Simulation summary

InBP2 [R3m], (11-20) face, 3.7 Å thick layer by PBE → nearest-neighbor distance averaged over all atoms 2.050 angstrom, slab thickness between the outermost nuclei 2.698 angstrom, shortest interatomic contact 1.873 angstrom
AgLi4Cl5 [I4/mmm], Se dopant on a Cl site (next to 1 Ag and 5 Li), dopant: Se, 20% by revPBE (remark: doubtful) → total spin moment per cell 0.003 μB, max. atomic spin moment m_s 0.001 μB
antimony(III) sulfide (Sb2S3) [R-3m], freestanding sheet, 2-layer-thick film by LDA → ionization energy 5.6 eV
Ge3HfSi2N8 [C2] by LDA → electron effective mass 0.40 m0
rutile manganous fluoride [P4_2/mnm] by PBEsol (remark: not the ground state) → a 4.863 angstrom, lattice constant c 3.293 angstrom, density 3.962 g/cc, nearest-neighbor distance averaged over all atoms 2.099 angstrom, shortest interatomic contact 2.099 angstrom; vs expt.: a = 4.87, c = 3.31 Å (tetragonal), density 3.98 g/cm³ (single crystal)
fluorite-type LuH2 [Fm-3m], neutral H vacancy, 24-atom cell, Lu-rich by PBEsol → defect formation enthalpy ΔH_f 0.3 eV
Mo4S5SeTe2 [Cm] by MACE-MPA-0+D3(BJ) (machine-learned potential) → average volume per atom 20 Å³ per atom
Ga2PSb [I-42d] by r2SCAN+D3(BJ)-ATM → Γ-point frequency of the computational cell's topmost phonon branch 361.6 1/cm
GeSi4C [Cm] by rSCAN (remark: doubtful: it includes the strain energy of another functional's geometry) → E_f 0.2 eV per atom
PtRu2 [R32], Au dopant on a Ru site (next to 6 Pt and 6 Ru), 1 in every 16 substituted by PBEsol → substitution energy E_sub 1.3 eV
Co2GeSi [C2/m], (100) face, 11.6 Å thick layer by r2SCAN → electron work function 4.5 eV
scheelite-type silver(I) perrhenate, neutral Cu interstitial, 24 atoms per supercell, pure elements as reference by PBEsol → defect formation enthalpy ΔH_f 1.8 eV
AlInN2 [R3m] by r2SCAN → a 3.302 angstrom, lattice constant c 16.43 angstrom, density 5.454 g/cc, nearest-neighbor distance averaged over all atoms 1.949 angstrom, shortest interatomic contact 1.854 angstrom
Nb2LiNaO6 [R3] by MACE-MPA-0+D3(BJ) (machine-learned potential) → average volume per atom 12 Å³ per atom
SrPbCl4, (11-20) film, about 8 Å thick ({110} on the underlying cubic axes), with Ca for the outermost Pb by LDA → conduction band minimum below the vacuum level 2.4 eV
YLa [P3m1] by PBE → lowest optical-branch frequency at the BZ center (negative for an imaginary mode) 38.74 1/cm
FeMo2 [Fmmm], (001) face, 6.4 Å thick layer by PBE (remark: doubtful) → E_surf 2.9 J/m2
half-Heusler SnAuY, (110) face, 4.7 Å thick layer by r2SCAN → ionization energy 3.9 eV
CdHgI4 [P-4m2] by PBE+D3(BJ) → a 4.401 angstrom, lattice constant c 12.48 angstrom
TiWCP [P-6m2], S substituting for P (next to 6 Ti), 1 in 8 by PBE → a 3.196 angstrom, lattice constant c 11.37 angstrom, average of the 6 shortest interatomic distances from the doping site 2.517 angstrom, change in cell volume per atom 0.107 %
PdCoGe2 [P2_1] by MACE-MPA-0 (machine-learned potential) → E_f -0.2 eV per atom
AlPt2Ti2As [Pmn2_1], neutral Al-on-Ti antisite defect (next to 2 Al, 3 As, 6 Pt and 4 Ti), cell size N_atoms = 24 by LDA (remark: doubtful: the average over energy may be far from the value at the Fermi level itself, and can even change the other way) → density of electronic states g(E) within roughly 0.4 eV on either side of the Fermi level 0.590 states/eV per atom
VTiHf2O8 [Cm], N dopant on an O site (next to 1 Hf, 1 Ti and 1 V), dopant: N, 12.5% by MS2 → total spin moment per cell 0.000 μB, max. atomic spin moment m_s 0.000 μB
YPO4, (100) film, about 10 Å thick by PBEsol → a 5.995 angstrom, b-axis lattice constant 6.880 angstrom, nearest-neighbor distance averaged over all atoms 1.669 angstrom, thickness between the outermost atoms 9.274 angstrom